crystal; symmetry; case; functional; conduction-band effective mass [m0]
orthorhombic lanthanum tantalate; No. 61; +2.4% (001) biaxial strain; LDA; 0.73